DFT results

A surface F atom (bonded to 2 Al; 0.1 Å above the adsorbate-free surface's top heavy atom) beside intact adsorbed BCl3 on amorphous Al₂O₃ with 7.2 F atoms/nm² (adsorption density 0.90 nm⁻²) was studied in r2SCAN+rVV10 (remark: one small patch, and a learned potential made the glass; the surface is metastable, as it has a lower form; partly dissociated, with a bond stretched by over 18%; at best metastable, as a reacted form is lower; a bond of the surface opens), where its r(F-Al) equals 1.85 angstrom. An F atom (bonded to Al and Ru of the surface; one of 3 alike) of reacted hexafluorobutadiene (split into 3 × F (on Al and Ru) and C4F3 (on Al and Ru)) on bare RuAl(110) surface (adsorption density 1.00 nm⁻²) was studied in r2SCAN+rVV10 (remark: other products may be lower), where its adsorbate–surface F–Al bond length equals 1.80 angstrom, its adsorbate–surface F–Ru bond length equals 2.24 angstrom and its perpendicular height above the outermost heavy atom of the adsorbate-free substrate equals 1.5 angstrom. An F atom (bonded to Al of the surface) of adsorbed atomic F on bare NiAl(110) surface (adsorption density 1.08 nm⁻²) was studied in r2SCAN+rVV10, where its adsorbate–surface F–Al bond length equals 1.68 angstrom and its perpendicular height above the outermost heavy atom of the adsorbate-free substrate equals 1.9 angstrom.